Computed values

compound	system	theory	remark	core-level C 1s binding-energy shift (relative to C bonded to N and 3 C in gaseous Mo(NtBu)2(NMe2)2) [eV]	initial-state part of the C 1s shift (relative to C bonded to N and 3 C in gaseous Mo(NtBu)2(NMe2)2) [eV]	final-state (screening) part of the C 1s shift (relative to C bonded to N and 3 C in gaseous Mo(NtBu)2(NMe2)2) [eV]
amorphous SiO₂ bearing 4.1 OH groups per square nanometer	C atom (in C12H31MoN4; bonded to N and 3 C; one of 2 alike) of reacted Mo(NtBu)2(NMe2)2 (turned into C12H31MoN4 (with H from the slab, on O)), surface coverage 0.34 nm⁻²	r²SCAN ΔSCF on r²SCAN+rVV10 geometries	not checked against measurements; one small patch, and a learned potential made the glass; the surface is metastable, as it has a lower form; other products may be lower	0.02	0.47	-0.45